First-principles data

| Formula | System | Method | Remark | Result |
|---|---|---|---|---|
| amorphous InGaZnO4 generated with a cooling rate of 3 K/ps | O atom (bonded to 2 Ga and 1 Zn; 3.18 Å from the defect) at an O vacancy with one H 4.4 Å away (charge +1; as H on metal; the missing O was bonded to 2 Ga and 1 Zn; the metals nearest to the vacant site are Ga at 1.8 Å, Ga at 2.0 Å, Zn at 2.7 Å, Zn at 2.9 Å and Zn at 3.2 Å) | LAK on r²SCAN geometries | such values missed their lab check; a learned potential made the glass | quadrupole coupling C_Q of ¹⁷O 4.30 MHz |
| Ni monomer at an A step (square microfacet) on Ir(111) | - | DFT (PBEsol) | the same calculation in r2SCAN+rVV10 missed its lab check on barriers; functionals disagree on its spin | hopping barrier on the upper terrace 0.213 eV; hopping barrier along the step's foot 0.876 eV; barrier for descending the step by a hop, from its upper edge 0.447 eV; Ehrlich-Schwoebel barrier by a hop (descent saddle less terrace saddle) 0.119 eV; barrier for descending the step by exchange, from its upper edge 1.085 eV; Ehrlich-Schwoebel barrier by exchange (descent saddle less terrace saddle) 0.758 eV |
| α-quartz silicon(IV) oxide | complex of an interstitial K atom and a substitutional Al impurity at the Si site, lowest-energy configuration for each charge state | r2SCAN meta-GGA | depends on the cell's size; not checked against measurements | lowest principal value of the elastic dipole (positive if it expands the crystal) (charge 0) 7.1 eV; middle principal value of the elastic dipole (positive if it expands the crystal) (charge 0) 8.7 eV; highest principal value of the elastic dipole (positive if it expands the crystal) (charge 0) 15.1 eV |
| single N atom with free-standing graphene containing one Stone-Wales defect | where the atom lands | RPBE-D3(0) on r²SCAN+rVV10 geometries | bonds of the sheet break open | net spin moment 1 μB |